Compound; Symmetry; Functional; Remark; Result
ZnAg₂Au; #119; r2SCAN; -; "ρ_ph(300 K) in the ab plane 6.178 μΩ-cm; e-ph resistivity at 300 K (I ∥ c) 5.690 μΩ-cm; total EPC strength λ 0.396; mean free path of electrons at 300 K 14.89 nm"
Sc₃BiSe₆; #6; LDA; doubtful; hole eff. mass (directional harmonic avg.) 0.708 mₑ